Calculated properties

O vacancy in amorphous In–Ga–O with a cation ratio In:Ga of 3:1, 180-atom supercell, sample 4 | r²SCAN (remark: a learned potential made the glass; not checked against measurements; corrected for the glass's own relaxation; a lower path may be missing) | long-range migration barrier from the deepest site (charge +2): 1.30 eV
the aqueous cleavage of the Ge-Ge bond of GeF3-GeH3 (a cluster model of germanium) by water, 3 further explicit waters, in pure water, associative path | ωB97M-V/SMD//B3LYP-D4 (remark: this method missed its lab check) | Gibbs energy of the reactant complex relative to the separated reactants (25 °C): 26.1 kJ/mol | Gibbs energy of the first intermediate relative to the separated reactants (adduct, 25 °C): 10.2 kJ/mol | Gibbs energy of the second intermediate relative to the separated reactants (adduct, 25 °C): 29.0 kJ/mol | Gibbs energy of the third transition state relative to the separated reactants (Ge-Ge breaks and 2 H transfers, 25 °C): 189.7 kJ/mol | Gibbs energy of the product complex relative to the separated reactants (25 °C): 22.5 kJ/mol